* amorphous InGaZnO4 (cooled at 3 K/ps), O atom (neighbours Ga at 1.81 Å (which has 4 O), Zn at 2.01 Å (4 O), In at 2.13 Å (5 O); 2.88 Å from the defect) at an O vacancy (charge 0; the missing O was bonded to 1 In and 2 Ga; nearest metals Ga at 1.5 Å, Ga at 1.7 Å, In at 2.4 Å, In at 3.2 Å and Ga at 3.6 Å), 1 eV broadening, energy scale calibrated to ZnO's measured peak: r2SCAN with a full core hole (remark: not checked against measurements; a learned potential made the glass) peak cross-section of the O K-edge absorption (1st of 3 peaks) 1.14 Mb, peak cross-section of the O K-edge absorption (2nd of 3 peaks) 0.71 Mb, peak cross-section of the O K-edge absorption (3rd of 3 peaks) 0.40 Mb
* amorphous SiO2 with 4.1 OH per 100 Å² of surface, reaction O-[C4H12NSi]* + Hf(OiPr)4 → O-Hf(OiPr)3* + [C4H12NSi]OiPr (Hf(OiPr)4 = tetraisopropoxohafnium) at a full inhibitor layer of bis(dimethylamino)dimethylsilane (bound by SiMe2(NMe2)2 + H* → SiC4H12N* + C2H7N; 2.1 per nm²), less one molecule per cell,, 1.45 nm² cell, gas at 10 Pa: transition-state theory on HSE06-D3(BJ)//r2SCAN+rVV10 (remark: not checked against measurements; an unconfirmed saddle; crowded by its periodic images; one patch of a glass that a learned potential made; the reference layer relaxed to a lower form; the slab has a lower form; with estimated vibrations) log10 of the net rate per site in s⁻¹, ignoring competing reactions (150 °C) -12.1, log10 of the net rate per site in s⁻¹, ignoring competing reactions (250 °C) -10.7, log10 of the net rate per site in s⁻¹, ignoring competing reactions (350 °C) -9.7